DFT results

[r2SCAN-D4/SMD//B3LYP-D4 with no outer waters] the aqueous conversion of C6H8NO6⁻ (singlet, protonated at amine N and carboxyl O) to C6H8NO6⁻ (singlet, closed by a hydrogen bond from an acidic OH to another of its oxygens, protonated at carboxyl O ×2), ligand, in any protonation state: nitrilotriacetate (remark: not checked against measurements): ΔG° at 25 °C = 0.1 kJ/mol